Relaxed structures from a DFT study of Ni(iPr-amd) adsorbed on Al-terminated NiAl(100)

They can include metastable forms and reference structures, such as a clean host or a free molecule. Learned potentials proposed many of the starting structures, and made any amorphous part.

A slab (Al72C8H17N2Ni55), relaxed in rev-vdW-DF2 with the first 72 atoms held:
154
Lattice="12.2214 0 0 0 12.2214 0 0 0 27.5" pbc="T T F"
Al 2.037 0 6
Al 6.111 0 6
Al 10.184 0 6
Al 0 2.037 6
Al 4.074 2.037 6
Al 8.148 2.037 6
Al 2.037 4.074 6
Al 6.111 4.074 6
Al 10.184 4.074 6
Al 0 6.111 6
Al 4.074 6.111 6
Al 8.148 6.111 6
Al 2.037 8.148 6
Al 6.111 8.148 6
Al 10.184 8.148 6
Al 0 10.184 6
Al 4.074 10.184 6
Al 8.148 10.184 6
Ni 0 0 7.44
Ni 4.074 0 7.44
Ni 8.148 0 7.44
Ni 2.037 2.037 7.44
Ni 6.111 2.037 7.44
Ni 10.184 2.037 7.44
Ni 0 4.074 7.44
Ni 4.074 4.074 7.44
Ni 8.148 4.074 7.44
Ni 2.037 6.111 7.44
Ni 6.111 6.111 7.44
Ni 10.184 6.111 7.44
Ni 0 8.148 7.44
Ni 4.074 8.148 7.44
Ni 8.148 8.148 7.44
Ni 2.037 10.184 7.44
Ni 6.111 10.184 7.44
Ni 10.184 10.184 7.44
Al 2.037 0 8.881
Al 6.111 0 8.881
Al 10.184 0 8.881
Al 0 2.037 8.881
Al 4.074 2.037 8.881
Al 8.148 2.037 8.881
Al 2.037 4.074 8.881
Al 6.111 4.074 8.881
Al 10.184 4.074 8.881
Al 0 6.111 8.881
Al 4.074 6.111 8.881
Al 8.148 6.111 8.881
Al 2.037 8.148 8.881
Al 6.111 8.148 8.881
Al 10.184 8.148 8.881
Al 0 10.184 8.881
Al 4.074 10.184 8.881
Al 8.148 10.184 8.881
Ni 0 0 10.321
Ni 4.074 0 10.321
Ni 8.148 0 10.321
Ni 2.037 2.037 10.321
Ni 6.111 2.037 10.321
Ni 10.184 2.037 10.321
Ni 0 4.074 10.321
Ni 4.074 4.074 10.321
Ni 8.148 4.074 10.321
Ni 2.037 6.111 10.321
Ni 6.111 6.111 10.321
Ni 10.184 6.111 10.321
Ni 0 8.148 10.321
Ni 4.074 8.148 10.321
Ni 8.148 8.148 10.321
Ni 2.037 10.184 10.321
Ni 6.111 10.184 10.321
Ni 10.184 10.184 10.321
Al 8.148 2.025 11.749
Al 1.997 8.173 11.75
Al 2.046 0.03 11.805
Al 0.022 2.04 11.77
Al 4.07 2.033 11.815
Al 2.062 4.081 11.808
Al 6.116 4.059 11.781
Al 10.196 4.071 11.759
Al 0.008 6.118 11.781
Al 4.089 6.086 11.758
Al 8.163 6.101 11.78
Al 6.121 8.146 11.762
Al 10.169 8.137 11.787
Al 4.066 10.219 11.776
Al 8.12 10.168 11.78
Al 12.212 10.198 11.768
Al 6.094 12.206 11.789
Al 10.187 12.217 11.752
Ni 4.029 8.146 13.061
Ni 12.189 0.051 13.239
Ni 6.147 2.009 13.241
Ni 10.18 2.015 13.206
Ni 8.203 4.007 13.217
Ni 0.013 4.071 13.177
Ni 6.102 6.106 13.22
Ni 2.094 6.189 13.19
Ni 10.128 10.194 13.211
Ni 8.162 12.217 13.186
Ni 4.097 4.117 13.334
Ni 10.227 6.075 13.277
Ni 8.121 8.13 13.31
Ni 12.192 8.152 13.277
Ni 6.058 10.137 13.309
Ni 2.038 10.193 13.281
Ni 2.045 2.132 13.378
Ni 4.093 12.175 13.371
Al 12.16 10.236 14.544
Al 2.01 0.015 14.615
Al 10.158 -0.001 14.631
Al 4.13 2.042 14.644
Al 8.17 2.002 14.634
Al 12.189 2.075 14.641
Al 10.228 4.034 14.629
Al 6.169 4.071 14.612
Al 8.165 6.04 14.583
Al 0.042 6.07 14.643
Al 6.087 8.115 14.623
Al 10.168 8.147 14.635
Al 8.127 10.201 14.645
Al 6.16 12.192 14.646
Al 2.035 4.161 14.749
Al 4.136 6.264 14.696
Al 1.956 8.237 14.675
Al 4.047 10.043 14.695
Ni 2.095 6.218 15.911
N 4.957 7.578 16.126
C 3.979 8.703 16.412
N 2.569 8.139 16.533
H 6.022 5.928 16.741
H 0.22 9.775 17.109
C 5.562 6.795 17.263
H 7.393 7.994 17.273
H 12.196 7.337 17.414
H 5.451 9.946 17.368
H 1.74 10.636 17.447
C 4.437 9.574 17.582
H 3.766 5.636 17.704
H 3.791 10.457 17.696
C 1.818 8.456 17.784
C 1.099 9.809 17.781
C 6.727 7.481 17.987
H 1.285 6.357 18.14
C 0.812 7.357 18.129
C 4.548 6.205 18.241
H 7.328 6.714 18.502
H 2.554 8.474 18.603
H 4.475 9.062 18.558
H 6.403 8.212 18.739
H 0.722 10.048 18.789
H 5.063 5.509 18.921
H 4.052 6.97 18.854
H 0.389 7.535 19.131

A slab (Al72C8H17N2Ni55), relaxed in rev-vdW-DF2 with the first 72 atoms held:
154
Lattice="12.2214 0 0 0 12.2214 0 0 0 27.5" pbc="T T F"
Al 2.037 0 6
Al 6.111 0 6
Al 10.184 0 6
Al 0 2.037 6
Al 4.074 2.037 6
Al 8.148 2.037 6
Al 2.037 4.074 6
Al 6.111 4.074 6
Al 10.184 4.074 6
Al 0 6.111 6
Al 4.074 6.111 6
Al 8.148 6.111 6
Al 2.037 8.148 6
Al 6.111 8.148 6
Al 10.184 8.148 6
Al 0 10.184 6
Al 4.074 10.184 6
Al 8.148 10.184 6
Ni 0 0 7.44
Ni 4.074 0 7.44
Ni 8.148 0 7.44
Ni 2.037 2.037 7.44
Ni 6.111 2.037 7.44
Ni 10.184 2.037 7.44
Ni 0 4.074 7.44
Ni 4.074 4.074 7.44
Ni 8.148 4.074 7.44
Ni 2.037 6.111 7.44
Ni 6.111 6.111 7.44
Ni 10.184 6.111 7.44
Ni 0 8.148 7.44
Ni 4.074 8.148 7.44
Ni 8.148 8.148 7.44
Ni 2.037 10.184 7.44
Ni 6.111 10.184 7.44
Ni 10.184 10.184 7.44
Al 2.037 0 8.881
Al 6.111 0 8.881
Al 10.184 0 8.881
Al 0 2.037 8.881
Al 4.074 2.037 8.881
Al 8.148 2.037 8.881
Al 2.037 4.074 8.881
Al 6.111 4.074 8.881
Al 10.184 4.074 8.881
Al 0 6.111 8.881
Al 4.074 6.111 8.881
Al 8.148 6.111 8.881
Al 2.037 8.148 8.881
Al 6.111 8.148 8.881
Al 10.184 8.148 8.881
Al 0 10.184 8.881
Al 4.074 10.184 8.881
Al 8.148 10.184 8.881
Ni 0 0 10.321
Ni 4.074 0 10.321
Ni 8.148 0 10.321
Ni 2.037 2.037 10.321
Ni 6.111 2.037 10.321
Ni 10.184 2.037 10.321
Ni 0 4.074 10.321
Ni 4.074 4.074 10.321
Ni 8.148 4.074 10.321
Ni 2.037 6.111 10.321
Ni 6.111 6.111 10.321
Ni 10.184 6.111 10.321
Ni 0 8.148 10.321
Ni 4.074 8.148 10.321
Ni 8.148 8.148 10.321
Ni 2.037 10.184 10.321
Ni 6.111 10.184 10.321
Ni 10.184 10.184 10.321
Al 2.036 0.001 11.752
Al 10.193 -0.001 11.757
Al 0.001 2.028 11.757
Al 8.15 2.022 11.759
Al 4.09 2.057 11.781
Al 2.049 4.091 11.777
Al 6.106 4.079 11.797
Al 10.2 4.072 11.759
Al 0.007 6.111 11.789
Al 4.06 6.117 11.785
Al 8.142 6.116 11.797
Al 2.035 8.141 11.786
Al 10.165 8.131 11.781
Al 6.105 8.161 11.785
Al -0.001 10.185 11.752
Al 4.08 10.186 11.786
Al 8.13 10.173 11.777
Al 6.11 12.214 11.789
Ni 8.185 4.037 13.14
Ni 4.064 0.029 13.235
Ni 8.173 0.013 13.213
Ni 2.03 2.011 13.162
Ni 10.221 2.001 13.232
Ni 12.208 4.049 13.213
Ni 6.074 6.147 13.229
Ni 12.193 8.158 13.235
Ni 2 10.221 13.177
Ni 10.211 10.192 13.162
Ni 0 0 13.276
Ni 6.133 2.05 13.304
Ni 4.101 4.131 13.314
Ni 10.171 6.089 13.304
Ni 4.074 8.147 13.287
Ni 8.09 8.12 13.314
Ni 2.074 6.129 13.363
Ni 6.093 10.148 13.363
Al 2.043 0.017 14.636
Al 6.12 0.001 14.614
Al 0.03 2.038 14.638
Al 8.2 2.037 14.624
Al 4.049 2.059 14.621
Al 2.013 4.011 14.564
Al 10.185 4.021 14.624
Al 12.22 6.101 14.615
Al 2.009 8.23 14.62
Al 10.162 8.173 14.621
Al 3.992 10.213 14.62
Al 8.211 10.209 14.563
Al 12.204 10.179 14.636
Al 10.183 12.191 14.638
Al 6.2 4.048 14.687
Al 8.174 6.021 14.687
Al 4.075 6.161 14.731
Al 6.06 8.147 14.731
Ni 6.247 5.975 15.991
H 3.059 4.641 16.6
H 7.577 9.168 16.599
N 4.27 6.28 16.729
N 5.94 7.953 16.729
C 3.431 5.264 17.444
H 1.673 6.54 17.361
C 5.142 7.079 17.423
C 6.954 8.794 17.443
H 5.674 10.549 17.361
H 5.149 4.01 17.894
H 8.213 7.08 17.894
C 2.172 5.863 18.071
C 6.353 10.052 18.071
C 4.171 4.264 18.335
H 1.471 5.047 18.308
C 7.956 8.056 18.334
H 7.167 10.756 18.306
H 3.576 3.339 18.386
H 8.88 8.653 18.385
C 5.162 7.06 18.93
H 2.36 6.42 19
H 5.797 9.863 19
H 5.894 6.33 19.301
H 4.183 6.792 19.327
H 5.428 8.04 19.327
H 4.325 4.615 19.363
H 7.606 7.903 19.363

A slab (Al72C8H17N2Ni55), relaxed in rev-vdW-DF2 with the first 72 atoms held:
154
Lattice="12.2214 0 0 0 12.2214 0 0 0 27.5" pbc="T T F"
Al 2.037 0 6
Al 6.111 0 6
Al 10.184 0 6
Al 0 2.037 6
Al 4.074 2.037 6
Al 8.148 2.037 6
Al 2.037 4.074 6
Al 6.111 4.074 6
Al 10.184 4.074 6
Al 0 6.111 6
Al 4.074 6.111 6
Al 8.148 6.111 6
Al 2.037 8.148 6
Al 6.111 8.148 6
Al 10.184 8.148 6
Al 0 10.184 6
Al 4.074 10.184 6
Al 8.148 10.184 6
Ni 0 0 7.44
Ni 4.074 0 7.44
Ni 8.148 0 7.44
Ni 2.037 2.037 7.44
Ni 6.111 2.037 7.44
Ni 10.184 2.037 7.44
Ni 0 4.074 7.44
Ni 4.074 4.074 7.44
Ni 8.148 4.074 7.44
Ni 2.037 6.111 7.44
Ni 6.111 6.111 7.44
Ni 10.184 6.111 7.44
Ni 0 8.148 7.44
Ni 4.074 8.148 7.44
Ni 8.148 8.148 7.44
Ni 2.037 10.184 7.44
Ni 6.111 10.184 7.44
Ni 10.184 10.184 7.44
Al 2.037 0 8.881
Al 6.111 0 8.881
Al 10.184 0 8.881
Al 0 2.037 8.881
Al 4.074 2.037 8.881
Al 8.148 2.037 8.881
Al 2.037 4.074 8.881
Al 6.111 4.074 8.881
Al 10.184 4.074 8.881
Al 0 6.111 8.881
Al 4.074 6.111 8.881
Al 8.148 6.111 8.881
Al 2.037 8.148 8.881
Al 6.111 8.148 8.881
Al 10.184 8.148 8.881
Al 0 10.184 8.881
Al 4.074 10.184 8.881
Al 8.148 10.184 8.881
Ni 0 0 10.321
Ni 4.074 0 10.321
Ni 8.148 0 10.321
Ni 2.037 2.037 10.321
Ni 6.111 2.037 10.321
Ni 10.184 2.037 10.321
Ni 0 4.074 10.321
Ni 4.074 4.074 10.321
Ni 8.148 4.074 10.321
Ni 2.037 6.111 10.321
Ni 6.111 6.111 10.321
Ni 10.184 6.111 10.321
Ni 0 8.148 10.321
Ni 4.074 8.148 10.321
Ni 8.148 8.148 10.321
Ni 2.037 10.184 10.321
Ni 6.111 10.184 10.321
Ni 10.184 10.184 10.321
Al 6.095 0.005 11.747
Al 8.147 10.169 11.742
Al 2.033 0.007 11.797
Al 10.193 0.001 11.757
Al 0.004 2.022 11.764
Al 4.065 2.041 11.789
Al 8.144 2.057 11.775
Al 2.062 4.067 11.77
Al 6.125 4.081 11.809
Al 10.155 4.078 11.775
Al 4.075 6.1 11.799
Al 8.148 6.089 11.816
Al 12.206 6.142 11.763
Al 6.125 8.137 11.759
Al 10.184 8.126 11.776
Al 2.032 8.151 11.786
Al 0.011 10.188 11.79
Al 4.073 10.2 11.759
Ni 0.002 4.104 13.077
Ni 4.109 8.177 13.142
Ni 8.111 12.187 13.141
Ni 6.114 2.013 13.222
Ni 10.192 2.036 13.214
Ni 1.986 6.082 13.207
Ni 8.124 8.167 13.234
Ni 6.133 10.207 13.212
Ni 10.167 10.188 13.183
Ni 4.096 12.203 13.247
Ni 12.2 0.012 13.321
Ni 2.007 2.073 13.305
Ni 4.052 4.077 13.308
Ni 6.075 6.123 13.324
Ni 0.015 8.141 13.303
Ni 2.067 10.186 13.275
Ni 8.225 4.043 13.43
Ni 10.218 6.046 13.365
Al 2.061 0.011 14.635
Al 8.155 1.946 14.612
Al 4.079 2.021 14.632
Al 12.2 2.062 14.623
Al 6.108 4.036 14.634
Al 8.146 6.139 14.64
Al 6.097 8.193 14.625
Al 10.157 8.184 14.562
Al 4.117 10.17 14.626
Al 8.152 10.202 14.623
Al 12.209 10.185 14.633
Al 6.129 12.219 14.631
Al 10.117 12.196 14.579
Al 10.357 3.991 14.7
Al 1.936 4.061 14.695
Al 12.196 6.135 14.719
Al 4.077 6.16 14.707
Al 2.121 8.176 14.652
Ni 2.09 6.213 15.886
N 11.598 3.18 16.15
C 0.625 4.047 16.442
N 0.322 5.497 16.535
H 10.025 1.964 16.624
C 10.814 2.463 17.227
H 11.114 7.861 17.164
H 12.159 0.73 17.259
H 10.037 6.439 17.261
H 1.734 2.467 17.443
C 1.438 3.512 17.618
H 2.365 4.099 17.719
H 9.581 4.207 17.695
C 10.881 6.951 17.747
C 11.53 1.317 17.95
C 12.108 6.054 17.857
H 1.318 7.693 17.947
C 10.062 3.36 18.208
H 10.77 0.631 18.357
H 11.84 5.201 18.494
C 1.024 6.814 18.547
H 0.909 3.554 18.587
H 9.267 2.771 18.693
H 1.913 6.18 18.685
H 10.554 7.281 18.746
H 12.156 1.654 18.785
H 10.71 3.75 19.005
H 0.706 7.174 19.539

A slab (Al72C8H17N2Ni55), relaxed in rev-vdW-DF2 with the first 72 atoms held:
154
Lattice="12.2214 0 0 0 12.2214 0 0 0 27.5" pbc="T T F"
Al 2.037 0 6
Al 6.111 0 6
Al 10.184 0 6
Al 0 2.037 6
Al 4.074 2.037 6
Al 8.148 2.037 6
Al 2.037 4.074 6
Al 6.111 4.074 6
Al 10.184 4.074 6
Al 0 6.111 6
Al 4.074 6.111 6
Al 8.148 6.111 6
Al 2.037 8.148 6
Al 6.111 8.148 6
Al 10.184 8.148 6
Al 0 10.184 6
Al 4.074 10.184 6
Al 8.148 10.184 6
Ni 0 0 7.44
Ni 4.074 0 7.44
Ni 8.148 0 7.44
Ni 2.037 2.037 7.44
Ni 6.111 2.037 7.44
Ni 10.184 2.037 7.44
Ni 0 4.074 7.44
Ni 4.074 4.074 7.44
Ni 8.148 4.074 7.44
Ni 2.037 6.111 7.44
Ni 6.111 6.111 7.44
Ni 10.184 6.111 7.44
Ni 0 8.148 7.44
Ni 4.074 8.148 7.44
Ni 8.148 8.148 7.44
Ni 2.037 10.184 7.44
Ni 6.111 10.184 7.44
Ni 10.184 10.184 7.44
Al 2.037 0 8.881
Al 6.111 0 8.881
Al 10.184 0 8.881
Al 0 2.037 8.881
Al 4.074 2.037 8.881
Al 8.148 2.037 8.881
Al 2.037 4.074 8.881
Al 6.111 4.074 8.881
Al 10.184 4.074 8.881
Al 0 6.111 8.881
Al 4.074 6.111 8.881
Al 8.148 6.111 8.881
Al 2.037 8.148 8.881
Al 6.111 8.148 8.881
Al 10.184 8.148 8.881
Al 0 10.184 8.881
Al 4.074 10.184 8.881
Al 8.148 10.184 8.881
Ni 0 0 10.321
Ni 4.074 0 10.321
Ni 8.148 0 10.321
Ni 2.037 2.037 10.321
Ni 6.111 2.037 10.321
Ni 10.184 2.037 10.321
Ni 0 4.074 10.321
Ni 4.074 4.074 10.321
Ni 8.148 4.074 10.321
Ni 2.037 6.111 10.321
Ni 6.111 6.111 10.321
Ni 10.184 6.111 10.321
Ni 0 8.148 10.321
Ni 4.074 8.148 10.321
Ni 8.148 8.148 10.321
Ni 2.037 10.184 10.321
Ni 6.111 10.184 10.321
Ni 10.184 10.184 10.321
Al 2.027 0.029 11.793
Al 10.183 0.002 11.764
Al 0.018 2.043 11.78
Al 8.157 2.015 11.752
Al 4.064 2.054 11.789
Al 2.058 4.073 11.798
Al 6.115 4.067 11.77
Al 10.205 4.075 11.768
Al 0.018 6.12 11.783
Al 4.097 6.101 11.773
Al 8.162 6.115 11.781
Al 6.118 8.145 11.789
Al 10.147 8.135 11.789
Al 2.029 8.171 11.761
Al 4.061 10.187 11.784
Al 8.109 10.159 11.79
Al 12.203 10.206 11.765
Al 6.108 12.187 11.772
Ni 4.083 0.011 13.2
Ni 6.135 1.981 13.195
Ni 10.188 2.01 13.227
Ni 8.195 4.011 13.184
Ni 0.031 4.089 13.201
Ni 2.096 6.132 13.17
Ni 4.077 8.117 13.217
Ni 12.187 8.176 13.217
Ni 10.119 10.194 13.171
Ni 8.141 12.202 13.237
Ni 12.195 0.047 13.275
Ni 4.088 4.105 13.319
Ni 6.106 6.111 13.26
Ni 10.282 6.102 13.288
Ni 6.085 10.134 13.345
Ni 1.952 10.222 13.283
Ni 2.044 2.134 13.363
Ni 8.063 8.144 13.402
Al 8.205 6.026 14.537
Al 2.045 0.039 14.628
Al 4.124 2.025 14.639
Al 8.159 2.017 14.626
Al 12.201 2.089 14.647
Al 6.173 4.008 14.56
Al 10.224 4.046 14.626
Al 2.018 8.169 14.56
Al 10.179 8.171 14.637
Al 4.005 10.204 14.597
Al 12.12 10.214 14.596
Al 6.091 12.207 14.644
Al 10.159 12.208 14.646
Al 0.054 6.124 14.709
Al 6.005 8.11 14.744
Al 8.147 10.205 14.683
Al 2.036 4.168 14.779
Al 4.153 6.127 14.782
Ni 2.111 6.286 15.951
N 5.148 7.167 16.35
H 6.566 5.666 16.474
C 6.059 6.314 17.222
C 4.215 7.846 17.196
H 0.496 8.741 17.22
N 2.983 7.393 17.264
H 7.653 7.817 17.304
H 1.825 9.886 17.534
H 4.497 4.842 17.623
H 5.651 9.385 17.634
C 7.172 7.068 17.952
C 1.24 9.06 17.968
H 0.608 6.344 18.074
C 4.722 8.98 18.051
H 3.989 9.796 18.107
C 5.289 5.388 18.159
H 7.947 6.343 18.248
C 2.116 7.88 18.378
H 5.986 4.652 18.587
H 0.697 9.447 18.844
C 1.272 6.708 18.877
H 6.821 7.566 18.866
H 4.825 5.937 18.994
H 4.929 8.652 19.086
H 1.905 5.87 19.203
H 2.773 8.199 19.203
H 0.647 7.031 19.723
